Simulation summary

Q: What does r²SCAN give for Al2PdSr2 (C2/c)?
A: The ε″ (interband, 3 eV) is 7.9 and the ε″ (interband, 5 eV) is 3.5.

Task: estimate the r²SCAN result for Cu2SrZn4 (I4/mmm).
Answer: ε″ (interband, 0.5 eV) 103, ε″ (interband, 0.75 eV) 54, ε″ (interband, 1 eV) 34, ε″ (interband, 1.25 eV) 29, ε″ (interband, 1.5 eV) 20 and ε″ (interband, 2 eV) 15

Task: estimate the r²SCAN result for Zr5Co2Rh (I4/mcm).
Answer: ε″ (interband, 0.5 eV) 93, ε″ (interband, 0.75 eV) 71, ε″ (interband, 1 eV) 48, ε″ (interband, 1.25 eV) 43, ε″ (interband, 1.5 eV) 33 and ε″ (interband, 2 eV) 25

Q: What does r²SCAN give for CuGe2LaMg (I-4m2)?
A: The ε″ (interband, 0.5 eV) is 33, the ε″ (interband, 0.75 eV) is 23, the ε″ (interband, 1 eV) is 20, the ε″ (interband, 1.25 eV) is 18, the ε″ (interband, 1.5 eV) is 18 and the ε″ (interband, 2 eV) is 19.

Q: What does r²SCAN give for GaY (Pm-3m)?
A: The ε″ (interband, 0.5 eV) is 1.3, the ε″ (interband, 0.75 eV) is 7.4, the ε″ (interband, 1 eV) is 24, the ε″ (interband, 1.25 eV) is 44, the ε″ (interband, 1.5 eV) is 38 and the ε″ (interband, 2 eV) is 30.

Task: estimate the r2SCAN+rVV10 result for Ca2P (Fm-3m).
Answer: ε″ (interband, 3 eV) 3.0 and ε″ (interband, 5 eV) 7.2

Task: estimate the r²SCAN result for In2Pt7Sr3 (R-3m).
Answer: ε″ (interband, 3 eV) 9.0 and ε″ (interband, 5 eV) 5.3

Task: estimate the r²SCAN result for Ag8Cu4La (I4/mmm).
Answer: ε″ (interband, 3 eV) 7.5 and ε″ (interband, 5 eV) 4.4

Task: estimate the r²SCAN result for AsCuNi (P4/nmm).
Answer: ε″ (interband, 3 eV) 9.0 and ε″ (interband, 5 eV) 9.0

Q: What does r²SCAN give for CoMnTiV (P4mm)?
A: The ε″ (interband, 0.5 eV) is 37, the ε″ (interband, 0.75 eV) is 26, the ε″ (interband, 1 eV) is 20, the ε″ (interband, 1.25 eV) is 20, the ε″ (interband, 1.5 eV) is 27 and the ε″ (interband, 2 eV) is 38.

Q: What does r2SCAN+rVV10 give for AuBa2Pd3Sb4 (P-4m2)?
A: The ε″ (interband, 3 eV) is 8.6 and the ε″ (interband, 5 eV) is 7.6.

Q: What does r²SCAN give for Co3Ni2 (R-3m)?
A: The ε″ (interband, 0.5 eV) is 63, the ε″ (interband, 0.75 eV) is 51, the ε″ (interband, 1 eV) is 39, the ε″ (interband, 1.25 eV) is 29, the ε″ (interband, 1.5 eV) is 25 and the ε″ (interband, 2 eV) is 20.

Task: estimate the r2SCAN+rVV10 result for In4SSe5 (C2/m).
Answer: ε″ (interband, 0.5 eV) 0.77, ε″ (interband, 0.75 eV) 1.5, ε″ (interband, 1 eV) 2.1, ε″ (interband, 1.25 eV) 3.2, ε″ (interband, 1.5 eV) 3.3 and ε″ (interband, 2 eV) 2.8

Task: estimate the r²SCAN result for Ag2Ga3Al (C2/m).
Answer: ε″ (interband, 3 eV) 13 and ε″ (interband, 5 eV) 2.9

Q: What does r²SCAN give for Nb3PtTa4 (P4/mmm)?
A: The ε″ (interband, 3 eV) is 15 and the ε″ (interband, 5 eV) is 17.

Q: What does r²SCAN give for Co2La4Mg5 (P2/m)?
A: The ε″ (interband, 0.5 eV) is 87, the ε″ (interband, 0.75 eV) is 54, the ε″ (interband, 1 eV) is 42, the ε″ (interband, 1.25 eV) is 32, the ε″ (interband, 1.5 eV) is 23 and the ε″ (interband, 2 eV) is 15.

Q: What does r²SCAN give for RhAl6Si2 (P-62m)?
A: The ε″ (interband, 3 eV) is 26 and the ε″ (interband, 5 eV) is 6.2.

Task: estimate the r²SCAN result for GaNb5Rh6 (Immm).
Answer: ε″ (interband, 0.5 eV) 67, ε″ (interband, 0.75 eV) 63, ε″ (interband, 1 eV) 60, ε″ (interband, 1.25 eV) 54, ε″ (interband, 1.5 eV) 44 and ε″ (interband, 2 eV) 29

Q: What does r²SCAN give for Au2Ge2LaY (P3m1)?
A: The ε″ (interband, 3 eV) is 14 and the ε″ (interband, 5 eV) is 8.7.

Q: What does r²SCAN give for Ni5Zr3 (Cmcm)?
A: The ε″ (interband, 0.5 eV) is 91, the ε″ (interband, 0.75 eV) is 67, the ε″ (interband, 1 eV) is 48, the ε″ (interband, 1.25 eV) is 45, the ε″ (interband, 1.5 eV) is 34 and the ε″ (interband, 2 eV) is 27.

Task: estimate the r²SCAN result for AlCuRuZn (Pmmm).
Answer: ε″ (interband, 0.5 eV) 23, ε″ (interband, 0.75 eV) 23, ε″ (interband, 1 eV) 23, ε″ (interband, 1.25 eV) 23, ε″ (interband, 1.5 eV) 16 and ε″ (interband, 2 eV) 11

Q: What does r²SCAN give for Ca4SbSi (P4/mmm)?
A: The ε″ (interband, 3 eV) is 10 and the ε″ (interband, 5 eV) is 7.7.

Q: What does r²SCAN give for GeInMg2 (P2_1/m)?
A: The ε″ (interband, 0.5 eV) is 28, the ε″ (interband, 0.75 eV) is 28, the ε″ (interband, 1 eV) is 34, the ε″ (interband, 1.25 eV) is 37, the ε″ (interband, 1.5 eV) is 34 and the ε″ (interband, 2 eV) is 38.

Task: estimate the r²SCAN result for AgMg2 (P-62m).
Answer: ε″ (interband, 0.5 eV) 104, ε″ (interband, 0.75 eV) 61, ε″ (interband, 1 eV) 39, ε″ (interband, 1.25 eV) 24, ε″ (interband, 1.5 eV) 18 and ε″ (interband, 2 eV) 24